Ca$_{4}$Ag$_{16}$Bi$_{3}$Sb (space group P$\bar{4}$3m) / r2SCAN meta-GGA / energy of mixing from CaAg4Bi and CaAg4Sb in the F-43m structure -0.993 meV/atom